Computed values

Calculations on a defect pair of a H interstitial defect and a H interstitial defect (H<sub>i</sub>–H<sub>i</sub>) in θ-Al<sub>2</sub>O<sub>3</sub> in C2/m (charge state -1, total spin 1/2, approximate point group C1) with PBEsol on HSE06 geometries (remark: this charge is never the stable one) yield a total net spin on aluminum atoms of 0.09 electrons, a total net spin on hydrogen atoms of 0.48 electrons and a total net spin on oxygen atoms of 0.43 electrons.